Computed values

## Cmc21 Si2N2O(110) on P4/mmm Ca3BN3(110)
r2SCAN+rVV10 results
work of separation: 2.04 J/m²
shortest distance across: 1.72 Å
interface dipole: 2.28 eV

## orthorhombic LaScO3(001)/fcc Ag(110) junction
r2SCAN+rVV10 results
remark: this method missed its lab check
static permittivity of the film's bulk crystal along the normal: 29.9
electronic permittivity of the film's bulk crystal along the normal: 4.74